Simulation summary

At the r²SCAN+U level, BaMoF6 in P-1 shows a bandgap pressure coefficient α_P of -31.6 meV/GPa, a calculated volume deformation potential of the band gap a_V of 1.35 eV, a calculated dE_g^dir/d ln V of 0.89 eV, a volume dependence of the magnetic moment, ∂ln m/∂ln V of 0.01 and a bulk modulus of 42.7 GPa.